ordered Mg$_{0.75}$Zn$_{0.25}$Se$_{0.25}$S$_{0.5}$Te$_{0.25}$ in C2, no. 5
functional: HSE06
ΔE relative to the Pmm2 ordered structure (57% unlike pairs): -2.708 meV atom⁻¹